According to r2SCAN meta-GGA, substitutional palladium on the iridium site in YIrSn (space group Pnma, orthorhombic) (sublattice concentration 1/8) has a lattice constant a of 7.045 Å, a cell parameter along the b axis of 4.552 Å, a lattice parameter c of 7.977 Å, an average of the 9 shortest interatomic distances from the doping site of 2.976 Å and a relative variation of the volume per atom of 0.546 %.
According to r2SCAN meta-GGA, substitutional germanium on the gallium site in InGaB₂As₄ (space group P1, triclinic) (sublattice concentration 1/4) has a lattice constant a of 3.709 Å, a cell parameter along the b axis of 6.426 Å, a lattice parameter c of 6.765 Å, an average of the 4 shortest interatomic distances from the doping site of 2.508 Å and a relative variation of the volume per atom of 0.438 %.